Calculated properties

Within r²SCAN+D3(BJ), the point defect Br_Se (site 5 of 5) in Hf2TiSSe5 [Cm] (sublattice concentration 1/15) is found to have a lattice constant a of 13.84 Å, a lattice constant b of 3.672 Å, a lattice constant c of 8.819 Å, a mean distance from the doped site to its 3 nearest neighbours of 2.776 Å and a change in volume per atom of 0.648 %.
Within PBEsol, the point defect Ni_Pt (next to 2 Ag and 10 Pt) in Pt13Ag3 [P-6m2] (sublattice concentration 1/26) is found to have a lattice constant a of 5.528 Å, a lattice constant c of 9.173 Å, a mean distance from the doped site to its 12 nearest neighbours of 2.754 Å and a change in volume per atom of -0.744 %.
Within r²SCAN, Mn3Si4 [I4/mmm] is found to have a lattice constant a of 2.875 Å, a lattice constant c of 18.38 Å, a density of 6.059 g/cm³, a mean distance to the nearest neighbour of 2.364 Å and a shortest distance between two atoms of 2.315 Å.
Within HSE06, Fe substituting for In in La3InO6 [Cmc21] (1 in 4) is found to have a lattice constant a of 9.436 Å, a lattice constant b of 11.87 Å, a lattice constant c of 5.793 Å, a mean distance from the doped site to its 4 nearest neighbours of 1.897 Å and a change in volume per atom of -0.783 %.
Within r²SCAN, HfGe2SiO8 [C2/m] is found to have a lattice constant a of 8.776 Å, a lattice constant b of 5.899 Å and a lattice constant c of 4.476 Å.
Within PBEsol, Chevrel phase PuMo6Se8 is found to have a lattice constant a of 9.272 Å and a lattice constant c of 11.87 Å. In the lab, it shows a = 9.48, c = 11.91 Å (rhombohedral, hexagonal axes).
Within r²SCAN, Y4Rh3Pt [P4/mmm] is found to have a lattice constant a of 4.840 Å and a lattice constant c of 6.912 Å.
Within r²SCAN, TaNiGa [P31m] is found to have a lattice constant a of 6.293 Å and a lattice constant c of 3.687 Å.
Al substituting for Sn (site 2 of 3) in Ir5Sn7 [I4mm] (1 in 21) was studied in r²SCAN, where its lattice constant a equals 8.557 Å, its lattice constant c equals 6.477 Å, its mean distance from the doped site to its 10 nearest neighbours equals 2.927 Å and its change in volume per atom equals -0.860 %.
Sn substituting for Ga in a sheet of GaAlSe3 (1 in 6) was studied in PBEsol, where its lattice constant a equals 3.653 Å, its lattice constant b equals 13.12 Å, its height between the outermost atoms equals 9.056 Å, its mean distance from the doped site to its 4 nearest neighbours equals 2.841 Å and its change in area per atom equals 1.972 %.
Ni8AgCu3Sn4 [P4/mmm] was studied in r²SCAN, where its lattice constant a equals 4.249 Å and its lattice constant c equals 11.79 Å.
Lu2Au2In [P4/mbm] was studied in r²SCAN, where its lattice constant a equals 7.795 Å and its lattice constant c equals 3.637 Å.
Pd substituting for Rh (site 2 of 2) in RhSi2 [C2/m] (1 in 12) was studied in PBEsol, where its lattice constant a equals 5.584 Å, its lattice constant b equals 11.06 Å, its lattice constant c equals 5.587 Å, its mean distance from the doped site to its 9 nearest neighbours equals 2.536 Å and its change in volume per atom equals 0.404 %.
ZrTiVN3 [P3m1] was studied in r²SCAN, where its lattice constant a equals 3.065 Å and its lattice constant c equals 7.430 Å.
Ga3P2As [C222] was studied in r²SCAN, where its lattice constant a equals 5.520 Å, its lattice constant b equals 16.57 Å and its lattice constant c equals 5.526 Å.
YTaN2O [Ima2] was studied in PBEsol, where its lattice constant a equals 7.770 Å, its lattice constant b equals 5.586 Å, its lattice constant c equals 5.638 Å, its density equals 8.519 g/cm³, its mean distance to the nearest neighbour equals 2.072 Å and its mean distance from Ta to its 6 nearest neighbours equals 2.049 Å.
Within r²SCAN, the point defect Ag_Ir in Y4IrIn [F-43m] (sublattice concentration 1/4) is found to have a lattice constant a of 13.76 Å, a mean distance from the doped site to its 6 nearest neighbours of 2.962 Å and a change in volume per atom of 1.563 %.
Within HSE06, rock-salt GaN [Fm-3m] is found to have a lattice constant a of 4.209 Å.
Within r²SCAN, Nb3Sb [Pm-3n] is found to have a lattice constant a of 5.278 Å, a density of 9.047 g/cm³, a mean distance to the nearest neighbour of 2.717 Å and a mean distance from Sb to its 12 nearest neighbours of 2.950 Å. Experiment gives it a = 5.262 Å (A15) and a density of 8.83 g/cm³ (β-W).
FePt2Ni [P4mm] was studied in PBEsol, where its lattice constant a equals 2.678 Å and its lattice constant c equals 7.309 Å.
Within r²SCAN, Zr3Se2 [I4/mmm] is found to have a lattice constant a of 3.627 Å and a lattice constant c of 17.00 Å.
Within r²SCAN, the point defect W_Ta (site 3 of 3) in Ta5CN4 [P-6m2] (doped with 20% tungsten) is found to have a lattice constant a of 2.945 Å, a lattice constant c of 14.35 Å, a mean distance from the doped site to its 6 nearest neighbours of 2.188 Å and a change in volume per atom of -1.083 %.
LiTaRuSi [F-43m] was studied in r²SCAN, where its lattice constant a equals 6.008 Å, its density equals 9.709 g/cm³, its mean distance to the nearest neighbour equals 2.602 Å and its shortest distance between two atoms equals 2.602 Å.
Nb substituting for Ti in MgTiTa2O8 [C2] (1 in 4) was studied in r²SCAN, where its lattice constant a equals 6.675 Å, its lattice constant b equals 10.52 Å, its lattice constant c equals 4.869 Å, its mean distance from the doped site to its 4 nearest neighbours equals 1.952 Å and its change in volume per atom equals 0.742 %.